Simulation summary

Sn$_{2}$Pt$_{2}$ZrSc (space group No. 160); r2SCAN meta-GGA; ΔH$_{f}$: -1.12 eV atom⁻¹